Th2GaH4 (I4/mcm) | MACE-MPA-0 (machine-learned potential) | K_0 99 GPa